| compound | space group | functional | a [Å] | lattice constant c [Å] | ρ [g cm⁻³] | mean NN distance [Å] | shortest Al nearest-neighbour distance [Å] | maximum distance from Al to its first-shell neighbors [Å] |
|---|---|---|---|---|---|---|---|---|
| InGaAl2P4 | P3m1, no. 156 | DFT-PBEsol | 3.921 | 12.94 | 3.493 | 2.384 | 2.359 | 2.389 |